* 4H-silicon carbide, P_i center, 4H host, orientation-averaged, defect in the +3 charge state, scattering by free electrons and holes omitted: r2SCAN + T-matrix and Boltzmann transport (remark: this method missed its lab check on dopants that give free carriers; the defect's scattering is probably a little low) lattice thermal conductivity at 300 K for a defect concentration of 1 × 10¹⁷ cm⁻³ 428 W/m-K, κph (T = 300 K, n_def = 1 × 10¹⁸ cm⁻³) 422 W/m-K, κL at 300 K with 1 × 10¹⁹ defects/cm³ 376 W/m-K, 300 K lattice thermal conductivity at a defect density of 1E20 cm-3 247 W/m-K, lattice thermal conductivity κL (300 K, 1e21 defects/cm³) 117 W/m-K
* zinc-blende GaAs in F-43m, N on As's site, neutral: PBEsol (partly with r2SCAN force constants) + T-matrix and Boltzmann transport (remark: the same calculation in r2SCAN missed its lab check) lattice thermal conductivity at 300 K for a defect concentration of 1 × 10¹⁷ cm⁻³ 35.9 W/m-K, κph (T = 300 K, n_def = 1 × 10¹⁸ cm⁻³) 35.8 W/m-K, κL at 300 K with 1 × 10¹⁹ defects/cm³ 34.6 W/m-K, 300 K lattice thermal conductivity at a defect density of 1E20 cm-3 27.5 W/m-K, lattice thermal conductivity κL (300 K, 1e21 defects/cm³) 14.7 W/m-K
* wurtzite ZnO in P63mc, B on Zn's site, charge +1, no free-carrier scattering, averaged over directions: HSE06 (partly with r2SCAN force constants) + T-matrix and Boltzmann transport (remark: the same calculation in r2SCAN missed its lab check on dopants that give free carriers; the defect's scattering is probably a little low) lattice thermal conductivity at 300 K for a defect concentration of 1 × 10¹⁷ cm⁻³ 54.1 W/m-K, κph (T = 300 K, n_def = 1 × 10¹⁸ cm⁻³) 53.9 W/m-K, κL at 300 K with 1 × 10¹⁹ defects/cm³ 52.0 W/m-K, 300 K lattice thermal conductivity at a defect density of 1E20 cm-3 40.2 W/m-K, lattice thermal conductivity κL (300 K, 1e21 defects/cm³) 17.7 W/m-K
* ZnInGaO4 in R3m, Mg on In's site, ordered model, charge +1, no free-carrier scattering, 1e20 defects/cm³, averaged over directions: PBEsol (partly with r2SCAN force constants) + T-matrix and Boltzmann transport (remark: the same calculation in r2SCAN missed its lab check on dopants that give free carriers; the real, disordered material conducts heat much less well) κL (300 K, defect mass perturbation only) 21.6 W/m-K
* ZB indium(III) arsenide, F_As center, neutral, F relaxed off-center, resembling a vacancy-interstitial pair: HSE06 (partly with r2SCAN force constants) + T-matrix and Boltzmann transport (remark: the same calculation in r2SCAN missed its lab check; rough, as a distortion around the defect is nearly unstable) lattice thermal conductivity at 300 K for a defect concentration of 1 × 10¹⁷ cm⁻³ 27.1 W/m-K, κph (T = 300 K, n_def = 1 × 10¹⁸ cm⁻³) 26.2 W/m-K, κL at 300 K with 1 × 10¹⁹ defects/cm³ 20.5 W/m-K, 300 K lattice thermal conductivity at a defect density of 1E20 cm-3 10.2 W/m-K, lattice thermal conductivity κL (300 K, 1e21 defects/cm³) 4.03 W/m-K
* zinc-blende GeSi in F-43m, Ga on Ge's site, ordered model, charge -1, no free-carrier scattering, 1e20 defects/cm³: PBEsol (partly with r2SCAN force constants) + T-matrix and Boltzmann transport (remark: the same calculation in r2SCAN missed its lab check on dopants that give free carriers; the real, disordered material conducts heat much less well) κL (300 K, defect mass perturbation only) 109 W/m-K, κL (300 K, defect IFC perturbation only) 97.3 W/m-K
* C in Fd-3m, interstitial Fe, neutral, 2 unpaired electrons: HSE06 (partly with r2SCAN force constants) + T-matrix and Boltzmann transport (remark: the same calculation in r2SCAN missed its lab check; leaves out scattering by the defect's spin or reorientation; rough, as it's largely extrapolated to long waves; from a small supercell, whose images affect the defect strongly) lattice thermal conductivity κL (300 K, 1e21 defects/cm³) 129 W/m-K
* BN in F-43m, Zn on B's site, charge -1, no free-carrier scattering, 1e20 defects/cm³: PBEsol (partly with r2SCAN force constants) + T-matrix and Boltzmann transport (remark: the same calculation in r2SCAN missed its lab check on dopants that give free carriers) κL (300 K, defect mass perturbation only) 374 W/m-K
* diamond cubic Si in Fd-3m, Mo on Si's site, neutral, 2 unpaired electrons, 1e20 defects/cm³: HSE06 (partly with r2SCAN force constants) + T-matrix and Boltzmann transport (remark: the same calculation in r2SCAN missed its lab check; leaves out scattering by the defect's spin or reorientation; from a small supercell, whose images affect the defect strongly) κph at 300 K for a 20 nm phonon-boundary scattering length 13.0 W/m-K, κph at 300 K for a 100 nm phonon-boundary scattering length 24.2 W/m-K, κph at 300 K for a 1000 nm phonon-boundary scattering length 37.0 W/m-K
* germanium-I, Se_Ge center, net charge +1, 1 unpaired e⁻, 1E20 defects/cc, free-carrier scattering omitted: r2SCAN + T-matrix and Boltzmann transport (remark: this method missed its lab check on dopants that give free carriers; leaves out scattering by the defect's spin or reorientation; sensitive to a small gap between the defect's levels) κph at 300 K for a 20 nm phonon-boundary scattering length 6.94 W/m-K, κph at 300 K for a 100 nm phonon-boundary scattering length 13.0 W/m-K, κph at 300 K for a 1000 nm phonon-boundary scattering length 21.0 W/m-K
* alpha-Al2O3 in R-3c, La on Al's site, neutral, La relaxed off the site, 1e20 defects/cm³: r2SCAN + T-matrix and Boltzmann transport (remark: this method missed its lab check; may not be converged in the phonon mesh) κ_lat perpendicular to c at 300 K 25.9 W/m-K, phonon thermal conductivity parallel to the c-axis at T = 300 K 26.9 W/m-K
* rutile GeO2 in P42/mnm, Cl on O's site, charge +1, no free-carrier scattering, 1e20 defects/cm³, averaged over directions: HSE06 (partly with r2SCAN force constants) + T-matrix and Boltzmann transport (remark: the same calculation in r2SCAN missed its lab check on dopants that give free carriers; the defect's scattering is probably a little low; rough, as an atom is too loosely held to be harmonic) κph at 300 K for a 20 nm phonon-boundary scattering length 13.7 W/m-K, κph at 300 K for a 100 nm phonon-boundary scattering length 23.7 W/m-K, κph at 300 K for a 1000 nm phonon-boundary scattering length 34.6 W/m-K
* wurtzite GaN in P63mc, interstitial Ni, charge +2, 2 unpaired electrons, no free-carrier scattering, 1e20 defects/cm³, averaged over directions: HSE06 (partly with r2SCAN force constants) + T-matrix and Boltzmann transport (remark: the same calculation in r2SCAN missed its lab check on dopants that give free carriers; the defect's scattering is probably a little low; leaves out scattering by the defect's spin or reorientation) κph at 300 K for a 20 nm phonon-boundary scattering length 14.8 W/m-K, κph at 300 K for a 100 nm phonon-boundary scattering length 30.6 W/m-K, κph at 300 K for a 1000 nm phonon-boundary scattering length 62.0 W/m-K
* β-gallia, Ti_Ga center, Ga_oct site, charge state +1, n_def = 1 × 10²⁰ cm⁻³, scattering by free carriers not included, isotropic average: HSE06 (partly with r2SCAN force constants) + T-matrix and Boltzmann transport (remark: the same calculation in r2SCAN missed its lab check on dopants that give free carriers; the change in the bonds probably reaches beyond the atoms calculated) κL (300 K, defect mass perturbation only) 16.1 W/m-K
* c-indium sesquioxide, S_O center, charge state q = 0: HSE06 (partly with r2SCAN force constants) + T-matrix and Boltzmann transport (remark: the same calculation in r2SCAN missed its lab check) lattice thermal conductivity at 300 K for a defect concentration of 1 × 10¹⁷ cm⁻³ 12.8 W/m-K, κph (T = 300 K, n_def = 1 × 10¹⁸ cm⁻³) 12.7 W/m-K, κL at 300 K with 1 × 10¹⁹ defects/cm³ 12.6 W/m-K, 300 K lattice thermal conductivity at a defect density of 1E20 cm-3 11.6 W/m-K, lattice thermal conductivity κL (300 K, 1e21 defects/cm³) 8.12 W/m-K
* zinc-blende AlP in F-43m, Sn on P's site, charge -1, no free-carrier scattering, 1e20 defects/cm³: PBEsol (partly with r2SCAN force constants) + T-matrix and Boltzmann transport (remark: the same calculation in r2SCAN missed its lab check on dopants that give free carriers; the defect's scattering is probably a little low) κL (300 K, defect IFC perturbation only) 59.6 W/m-K